Computed values

Task: estimate the GGA-PBE result for ordered Hf0.5Zr0.5O2 (P4/nbm).
Answer: calculated band-gap energy 3.82 eV